| compound | space group | system | theory | remark | electron band mass [m₀] |
|---|---|---|---|---|---|
| Pb2Mg2SSe3 | P4mm | at 4.5 GPa | r2SCAN | doubtful | 0.31 |
| ScBiO4 | Cmmm | - | LMBJ | - | 0.37 |